{"formula": "thermal HfSi ALD (HfI4 → SiH3CH3) on the Si-terminated (210) face of HfSi (axis convention b < c < a)", "case": "doses: 10 Pa for 2 s then 100 Pa for 10 s, with 5 s purges", "xc": "a mean-field microkinetic model on r2SCAN+rVV10//rev-vdW-DF2 (worse than guessing on published processes)", "remark": "this model missed its lab check; saturation is unsure, as dense layers rebuild the surface; no growth of HfSi, with solid SiC favoured; that may be false, as this functional puts deposition too far uphill", "net Hf growth per cycle (100 °C) [atoms/nm²]": 0.00, "net Si growth per cycle (100 °C) [atoms/nm²]": 0.00, "net Hf growth per cycle (200 °C) [atoms/nm²]": 0.00, "net Si growth per cycle (200 °C) [atoms/nm²]": 0.00, "net Hf growth per cycle (300 °C) [atoms/nm²]": 0.00, "net Si growth per cycle (300 °C) [atoms/nm²]": 0.00}